Calculated properties

compound & case & method & remark & result \\
\hline
unsupported 7-cation-layer (001) slab cleaved from ferroelectric o-ZrO$_{2}$ (Pca21) & c as the polar axis, unpassivated, surface polarity assigned as cleaved & LDA on r²SCAN+rVV10 geometries & not checked against measurements; the film left that phase as it relaxed, and what it became depends on the search & surface excess energy per unit area relative to the parent crystal, averaged over both sides 1.801 J/m²; relative energy with the bulk monoclinic (P21/c) phase set to zero 468.8 meV per cation; vacuum level offset ΔE$_{vac}$ (positive polar face minus negative polar face) 0.04 eV \\
unsupported 8-cation-layer (001) slab cleaved from ferroelectric o-Hf$_{0.5}$Zr$_{0.5}$O$_{2}$ (Pca21) & bulk P ∥ c, alternating Hf/Zr planes, unpassivated, faces labeled by P as cut & HSE06 on r²SCAN+rVV10 geometries & not checked against measurements; the film left that phase as it relaxed, and what it became depends on the search & surface excess energy per unit area relative to the parent crystal, averaged over both sides 1.461 J/m²; relative energy with the bulk monoclinic (P21/c) phase set to zero 368.5 meV per cation; vacuum level offset ΔE$_{vac}$ (positive polar face minus negative polar face) -0.16 eV \\
a free-standing (111) film of 5 cation layers cut from polar orthorhombic (Pca21) HfO2 & polar axis c, bare & one-shot HSE06 on r²SCAN+rVV10 orbitals and geometries & not checked against measurements; includes the effect of the field from its faces' net charge & surface excess energy per unit area relative to the parent crystal, averaged over both sides 1.357 J/m²; relative energy with the bulk monoclinic (P21/c) phase set to zero 452.2 meV per cation \\
(0001) slab in vacuum with 2 cation layers cleaved from bulk wurtzite ZnO (space group P6_3mc) & bare, faces named by its polarization as cut & r²SCAN+rVV10 & not checked against measurements; the film left that phase as it relaxed, and what it became depends on the search & surface excess energy per unit area relative to the parent crystal, averaged over both sides 0.953 J/m²; E$_{rel}$ (ref. bulk WZ, P63mc) 537.4 meV per cation; vacuum level offset ΔE$_{vac}$ (positive polar face minus negative polar face) -0.02 eV \\